(0001) face of β-Si₃N₄ bearing 6.0 NH₂ and 6.0 NH per 100 Å², reaction N-H* + In(NMe2)3 → N-In(NMe2)2* + HNMe2 (first ligand exchange), simulation box cross-sectional area: 1.50 nm2
functional: r2SCAN+rVV10
length of the new indium–nitrogen bond in the reaction product: 2.10 Å